Calculated properties

When HfFe₆Si₆ (Immm) is calculated with r2SCAN meta-GGA, the magnetization M is 0.00 μB per atom. When ScTiCN (P4/nmm) is calculated with r2SCAN meta-GGA, the magnetization M is 0.00 μB per atom.